Calculated properties

hexagonal calcium indium phosphide (CaIn₂P₂) in P6₃/mmc, No. 194 by G₀W₀@r2SCAN (with r2SCAN's spin-orbit coupling added) -> calculated direct bandgap E_g,dir (G0W0 with SOC) 1.43 eV, calculated E_g,dir − E_g (G0W0+SOC) 0.12 eV
monoclinic neodymium palladium platinum oxide (Nd₂PdPtO₅) in P2/m, No. 10 by r2SCAN -> V/N 13.6 Å³/atom
double perovskite La₂NiTiO₆ by r2SCAN+U, with HSE06's ε∞ -> wavenumber of the highest vibrational mode at the Brillouin zone center with TO–LO splitting 748 cm⁻¹
tetragonal Mg₃InGaSn₃Sb₈ in P-4, No. 81, (102) surface by r2SCAN -> surface formation energy 0.52 J m⁻²